DFT results

AuGa3Sc4(110) (P4/mmm, tetragonal), 7.1 Å slab by SevenNet-l3i5 (machine-learned potential) -> surface formation energy 0.88 J/m2
Al3As2InSb2(11-20) (P3m1, trigonal), 6.4 Å slab by MS-B86bl (remark: doubtful: it includes the strain energy of another functional's geometry) -> surface formation energy 0.44 J/m2
GePtRh(110) (F-43m, cubic), 6.1 Å slab by DFT-PBEsol -> surface formation energy 1.82 J/m2
BaPd2P4 (I4/mmm), (100) surface, 13.6 Å film by DFT-r2SCAN -> surface formation energy 0.56 J/m2
Ba2O7Ta2(110) (C2/m, monoclinic), 6.2 Å slab by DFT-PBEsol -> surface formation energy 0.47 J/m2
CaCrO3(001) (Pnma, orthorhombic), 10.5 Å slab by vdW-DF-C09 (remark: not the ground state; doubtful: it includes the strain energy of another functional's geometry) -> surface formation energy 1.45 J/m2
LaNi4Sn2Y(11-20) (P-6m2, hexagonal), 4.3 Å slab by DFT-r2SCAN -> surface formation energy 1.21 J/m2
scrutinyite-type O2Sn(110), 3.7 Å slab by DFT-r2SCAN -> surface formation energy 1.31 J/m2
N5Nb4(100) (I4/m, tetragonal), 13.7 Å slab by HISS+SOC (remark: doubtful: it includes the strain energy of another functional's geometry) -> surface formation energy 2.14 J/m2
Ir5Ru(100) (Cmmm, orthorhombic), 3.8 Å slab by MACE-MPA-0 (machine-learned potential) -> surface formation energy 2.77 J/m2
BiSb3Te6(100) (Imm2, orthorhombic), 6.5 Å slab by DFT-PBEsol -> surface formation energy 0.29 J/m2
AlPt5(10-10) (P-62m, hexagonal), 12.4 Å slab by DFT-PBEsol -> surface formation energy 2.22 J/m2